Computed values

scalar-relativistic MP2 run on isolated neutral Ca–Co atom pair, lowest electronic state found, relative to the separate atoms (remark: not checked against measurements) finished: V(r = 0.5 Å) = 1020.3 eV, V(r = 0.6 Å) = 534.5 eV, V(r = 0.7 Å) = 287.0 eV, V(r = 0.8 Å) = 161.7 eV, V(r = 0.9 Å) = 94.70 eV, V(r = 1 Å) = 56.03 eV
scalar-relativistic Hartree-Fock run on isolated neutral Be–Ag atom pair, lowest electronic state found, relative to the separate atoms (remark: not checked against measurements) finished: V(r = 0.4 Å) = 759.1 eV, V(r = 0.45 Å) = 550.3 eV, V(r = 0.5 Å) = 410.4 eV, V(r = 0.6 Å) = 242.9 eV, V(r = 0.7 Å) = 149.2 eV, V(r = 0.8 Å) = 91.23 eV
scalar-relativistic ωB97M-V run on an isolated pair of neutral Sr and Ba atoms, lowest electronic state found, relative to the separate atoms (remark: not checked against measurements) finished: V(r = 0.8 Å) = 625.8 eV, V(r = 0.9 Å) = 406.6 eV, V(r = 1 Å) = 276.4 eV, V(r = 1.1 Å) = 192.7 eV, V(r = 1.2 Å) = 136.0 eV, V(r = 1.3 Å) = 97.27 eV
scalar-relativistic LDA run on isolated neutral Ga–Os atom pair, lowest electronic state found, relative to the separate atoms (remark: not checked against measurements; lacks spin-orbit coupling, which matters here) finished: V(r = 1.6 Å) = 7.707 eV, V(r = 1.8 Å) = 0.074 eV, V(r = 2 Å) = -2.727 eV, V(r = 2.2 Å) = -3.520 eV
scalar-relativistic PBE0 run on an isolated pair of neutral Ar atoms, lowest electronic state found, relative to the separate atoms (remark: the same calculation in r2SCAN missed its lab check on noble gases' repulsion below 80 eV) finished: V(r = 2.8 Å) = 0.249 eV, V(r = 3 Å) = 0.111 eV, V(r = 3.25 Å) = 0.036 eV
scalar-relativistic CCSD(T) run on isolated neutral Li–Ti atom pair, lowest electronic state found, relative to the separate atoms (remark: not checked against measurements) finished: V(r = 0.7 Å) = 73.30 eV, V(r = 0.8 Å) = 47.25 eV, V(r = 0.9 Å) = 30.17 eV, V(r = 1 Å) = 19.26 eV, V(r = 1.1 Å) = 12.49 eV, V(r = 1.2 Å) = 8.363 eV
scalar-relativistic MP2 run on an isolated pair of neutral Ge and Ag atoms, lowest electronic state found, relative to the separate atoms (remark: not checked against measurements) finished: V(r = 1.4 Å) = 24.40 eV, V(r = 1.5 Å) = 14.60 eV, V(r = 1.6 Å) = 8.347 eV, V(r = 1.8 Å) = 1.817 eV, V(r = 2 Å) = -0.742 eV, V(r = 2.2 Å) = -1.615 eV
scalar-relativistic LDA run on isolated neutral N–Ne atom pair, lowest electronic state found, relative to the separate atoms (remark: not checked against measurements) finished: V(r = 1.3 Å) = 4.920 eV, V(r = 1.4 Å) = 3.961 eV, V(r = 1.5 Å) = 3.385 eV, V(r = 1.6 Å) = 2.234 eV, V(r = 1.8 Å) = 0.926 eV, V(r = 2 Å) = 0.347 eV
scalar-relativistic PBE0 run on an isolated pair of neutral Ga and Ir atoms, lowest electronic state found, relative to the separate atoms (remark: not checked against measurements) finished: V(r = 0.35 Å) = 8259.7 eV, V(r = 0.4 Å) = 5619.8 eV, V(r = 0.45 Å) = 3956.4 eV, V(r = 0.5 Å) = 2842.1 eV, V(r = 0.6 Å) = 1488.0 eV, V(r = 0.7 Å) = 814.3 eV
scalar-relativistic LDA run on isolated neutral Cr–Y atom pair, lowest electronic state found, relative to the separate atoms (remark: not checked against measurements) finished: V(r = 1.2 Å) = 38.37 eV, V(r = 1.3 Å) = 22.26 eV, V(r = 1.4 Å) = 12.22 eV, V(r = 1.5 Å) = 6.118 eV, V(r = 1.6 Å) = 2.302 eV, V(r = 1.8 Å) = -1.136 eV
scalar-relativistic r2SCAN run on isolated neutral Fe–In atom pair, lowest electronic state found, relative to the separate atoms (remark: not checked against measurements) finished: V(r = 1.3 Å) = 42.03 eV, V(r = 1.4 Å) = 26.94 eV, V(r = 1.5 Å) = 17.07 eV, V(r = 1.6 Å) = 10.63 eV, V(r = 1.8 Å) = 3.678 eV, V(r = 2 Å) = 0.460 eV
scalar-relativistic MP2 run on an isolated pair of neutral N and W atoms, lowest electronic state found, relative to the separate atoms (remark: not checked against measurements) finished: V(r = 0.2 Å) = 8162.5 eV, V(r = 0.25 Å) = 4983.2 eV, V(r = 0.3 Å) = 3243.0 eV, V(r = 0.35 Å) = 2174.3 eV, V(r = 0.4 Å) = 1495.8 eV, V(r = 0.45 Å) = 1058.9 eV
scalar-relativistic PBE0 run on isolated neutral Cl–Hg atom pair, lowest electronic state found, relative to the separate atoms (remark: not checked against measurements) finished: V(r = 2.2 Å) = -0.960 eV
scalar-relativistic MP2 run on isolated neutral Cr–Bi atom pair, lowest electronic state found, relative to the separate atoms (remark: not checked against measurements; lacks spin-orbit coupling, which matters here; less sure, as one determinant describes the pair poorly) finished: V(r = 1.2 Å) = 89.12 eV
scalar-relativistic MP2 run on an isolated pair of neutral He and Co atoms, lowest electronic state found, relative to the separate atoms (remark: not checked against measurements) finished: V(r = 2.2 Å) = 0.212 eV, V(r = 2.4 Å) = 0.138 eV, V(r = 2.6 Å) = 0.085 eV, V(r = 2.8 Å) = 0.049 eV
scalar-relativistic CCSD(T) run on isolated neutral Ca–Ir atom pair, lowest electronic state found, relative to the separate atoms (remark: not checked against measurements) finished: V(r = 0.8 Å) = 386.8 eV, V(r = 0.9 Å) = 230.5 eV
scalar-relativistic r2SCAN run on isolated neutral Cl–Ta atom pair, lowest electronic state found, relative to the separate atoms (remark: not checked against measurements) finished: V(r = 0.7 Å) = 543.7 eV, V(r = 0.8 Å) = 332.9 eV, V(r = 0.9 Å) = 205.9 eV
scalar-relativistic Hartree-Fock run on an isolated pair of neutral B and Pd atoms, lowest electronic state found, relative to the separate atoms (remark: not checked against measurements) finished: V(r = 1.5 Å) = -0.140 eV
scalar-relativistic CCSD(T) run on isolated neutral Al–Cl atom pair, lowest electronic state found, relative to the separate atoms (remark: not checked against measurements) finished: V(r = 0.125 Å) = 11142.7 eV, V(r = 0.15 Å) = 8163.1 eV, V(r = 0.2 Å) = 4740.5 eV, V(r = 0.25 Å) = 2979.2 eV, V(r = 0.3 Å) = 2007.6 eV, V(r = 0.35 Å) = 1439.5 eV
scalar-relativistic r2SCAN run on isolated neutral Li–In atom pair, lowest electronic state found, relative to the separate atoms (remark: not checked against measurements) finished: V(r = 0.1 Å) = 9841.5 eV, V(r = 0.125 Å) = 6783.7 eV, V(r = 0.15 Å) = 4935.0 eV, V(r = 0.2 Å) = 2931.3 eV, V(r = 0.25 Å) = 1890.7 eV, V(r = 0.3 Å) = 1259.7 eV
scalar-relativistic PBE0 run on isolated neutral Ca–Nb atom pair, lowest electronic state found, relative to the separate atoms (remark: not checked against measurements) finished: V(r = 0.6 Å) = 842.0 eV, V(r = 0.7 Å) = 513.0 eV, V(r = 0.8 Å) = 316.0 eV, V(r = 0.9 Å) = 195.0 eV, V(r = 1 Å) = 124.7 eV, V(r = 1.1 Å) = 81.27 eV
scalar-relativistic PBE0 run on an isolated pair of neutral Hf and Ta atoms, lowest electronic state found, relative to the separate atoms (remark: not checked against measurements) finished: V(r = 0.9 Å) = 432.3 eV, V(r = 1 Å) = 255.3 eV
scalar-relativistic Hartree-Fock run on isolated neutral Rb–W atom pair, lowest electronic state found, relative to the separate atoms (remark: not checked against measurements; lacks spin-orbit coupling, which matters here) finished: V(r = 1.1 Å) = 154.0 eV, V(r = 1.2 Å) = 102.8 eV, V(r = 1.3 Å) = 69.75 eV, V(r = 1.4 Å) = 48.22 eV, V(r = 1.5 Å) = 33.54 eV, V(r = 1.6 Å) = 23.41 eV
scalar-relativistic ωB97M-V run on isolated neutral Cr–Ga atom pair, lowest electronic state found, relative to the separate atoms (remark: not checked against measurements) finished: V(r = 1.2 Å) = 39.81 eV, V(r = 1.3 Å) = 25.82 eV, V(r = 1.4 Å) = 16.82 eV, V(r = 1.5 Å) = 11.06 eV, V(r = 1.6 Å) = 7.313 eV, V(r = 1.8 Å) = 2.840 eV
scalar-relativistic Hartree-Fock run on isolated neutral Cd–Bi atom pair, lowest electronic state found, relative to the separate atoms (remark: not checked against measurements) finished: V(r = 0.4 Å) = 8731.0 eV, V(r = 0.45 Å) = 6125.5 eV, V(r = 0.5 Å) = 4451.7 eV, V(r = 0.6 Å) = 2520.8 eV, V(r = 0.7 Å) = 1471.5 eV, V(r = 0.8 Å) = 883.8 eV
scalar-relativistic PBE0 run on isolated neutral Tc–Os atom pair, lowest electronic state found, relative to the separate atoms (remark: not checked against measurements; lacks spin-orbit coupling, which matters here) finished: V(r = 1.1 Å) = 136.1 eV, V(r = 1.2 Å) = 79.92 eV, V(r = 1.3 Å) = 45.57 eV, V(r = 1.4 Å) = 24.64 eV, V(r = 1.5 Å) = 12.06 eV, V(r = 1.6 Å) = 4.685 eV
scalar-relativistic r2SCAN run on an isolated pair of neutral Ne and In atoms, lowest electronic state found, relative to the separate atoms (remark: not checked against measurements) finished: V(r = 0.2 Å) = 8996.5 eV, V(r = 0.25 Å) = 5533.8 eV, V(r = 0.3 Å) = 3635.9 eV, V(r = 0.35 Å) = 2530.2 eV, V(r = 0.4 Å) = 1822.5 eV, V(r = 0.45 Å) = 1324.9 eV
scalar-relativistic ωB97M-V run on an isolated pair of neutral Cl and Lu atoms, lowest electronic state found, relative to the separate atoms (remark: not checked against measurements) finished: V(r = 0.7 Å) = 526.2 eV, V(r = 0.8 Å) = 324.6 eV, V(r = 0.9 Å) = 203.1 eV, V(r = 1 Å) = 128.3 eV, V(r = 1.1 Å) = 83.27 eV, V(r = 1.2 Å) = 55.12 eV
scalar-relativistic LDA run on isolated neutral He–Ga atom pair, lowest electronic state found, relative to the separate atoms (remark: not checked against measurements) finished: V(r = 0.3 Å) = 523.4 eV, V(r = 0.35 Å) = 356.7 eV, V(r = 0.4 Å) = 253.8 eV, V(r = 0.45 Å) = 187.2 eV, V(r = 0.5 Å) = 141.6 eV, V(r = 0.6 Å) = 84.32 eV
scalar-relativistic ωB97M-V run on isolated neutral P–Cd atom pair, lowest electronic state found, relative to the separate atoms (remark: not checked against measurements) finished: V(r = 2 Å) = 1.164 eV, V(r = 2.2 Å) = 0.312 eV, V(r = 2.4 Å) = -0.160 eV, V(r = 2.6 Å) = -0.279 eV
scalar-relativistic r2SCAN run on an isolated pair of neutral C and Te atoms, lowest electronic state found, relative to the separate atoms (remark: not checked against measurements) finished: V(r = 1 Å) = 60.21 eV, V(r = 1.1 Å) = 37.27 eV, V(r = 1.2 Å) = 21.49 eV, V(r = 1.3 Å) = 10.99 eV, V(r = 1.4 Å) = 4.197 eV, V(r = 1.5 Å) = -0.046 eV
scalar-relativistic ωB97M-V run on isolated neutral Mg–Te atom pair, lowest electronic state found, relative to the separate atoms (remark: not checked against measurements) finished: V(r = 2 Å) = 0.576 eV, V(r = 2.2 Å) = -0.829 eV, V(r = 2.4 Å) = -1.242 eV